Calculated properties

compound  symmetry  system  functional  result
tetragonal ZrPd2Al5  I4/mmm  (114) facet  r2SCAN  r2SCAN-calculated hydrogen adsorption energy ΔE_H -0.549 eV; r2SCAN Ead(CO) -1.43 eV; E_ads(H) − E_ads(CO) (r²SCAN) 0.88 eV
tetragonal Rh2TaGa  I4/mmm  (112) facet  r2SCAN  r2SCAN-calculated hydrogen adsorption energy ΔE_H -0.58 eV; r2SCAN Ead(CO) -1.728 eV; E_ads(H) − E_ads(CO) (r²SCAN) 1.14 eV
hexagonal YRhIn  P-62m  (11-21) facet  r2SCAN  r2SCAN-calculated hydrogen adsorption energy ΔE_H -0.594 eV; r2SCAN Ead(CO) -1.88 eV; E_ads(H) − E_ads(CO) (r²SCAN) 1.28 eV
monoclinic Fe7Al3  C2/m  (510) facet  r2SCAN  r2SCAN-calculated hydrogen adsorption energy ΔE_H -0.94 eV; r2SCAN Ead(CH3) 0.11 eV; E_ads(H) − E_ads(CH3) (r²SCAN) -1.05 eV
orthorhombic Zr4BN2  Cmcm  -  r2SCAN  r2SCAN-calculated hydrogen adsorption energy ΔE_H -1.435 eV
orthorhombic Tm6Fe2Tl  Immm  (100) facet  r2SCAN  r2SCAN-calculated hydrogen adsorption energy ΔE_H -1.228 eV; r2SCAN Ead(CO) -3.29 eV; E_ads(H) − E_ads(CO) (r²SCAN) 2.06 eV
monoclinic Ni2Sb3Te  Pm  (110) facet  r2SCAN  r2SCAN-calculated hydrogen adsorption energy ΔE_H 0.06 eV; r2SCAN Ead(OOH) 3.754 eV; E_ads(H) − E_ads(OOH) (r²SCAN) -3.70 eV
monoclinic TiNb5C5  C2/m  (010) facet  r2SCAN  r2SCAN-calculated hydrogen adsorption energy ΔE_H -0.80 eV; r2SCAN-calculated chlorine adsorption energy ΔE_Cl -2.24 eV; hydrogen adsorption energy minus chlorine adsorption energy with the r2SCAN meta-GGA functional 1.44 eV
ThCr2Si2-type LaCo2P2  -  (001) facet  r2SCAN  r2SCAN-calculated hydrogen adsorption energy ΔE_H -0.61 eV; r2SCAN Ead(CH3) 0.02 eV; E_ads(H) − E_ads(CH3) (r²SCAN) -0.63 eV
H-phase Ti2AlN  -  (10-10) facet  r2SCAN  r2SCAN-calculated hydrogen adsorption energy ΔE_H -0.88 eV; r2SCAN Ead(OH) -2.082 eV; E_ads(H) − E_ads(OH) (r²SCAN) 1.20 eV
orthorhombic SrRuO3  Pnma  (010) facet  r2SCAN  r2SCAN-calculated hydrogen adsorption energy ΔE_H -0.92 eV; r2SCAN Ead(CH3) 0.15 eV; E_ads(H) − E_ads(CH3) (r²SCAN) -1.07 eV
orthorhombic HfTiNbC3  Imm2  (010) facet  r2SCAN  r2SCAN-calculated hydrogen adsorption energy ΔE_H -0.28 eV; r2SCAN Ead(OH) -0.562 eV; E_ads(H) − E_ads(OH) (r²SCAN) 0.28 eV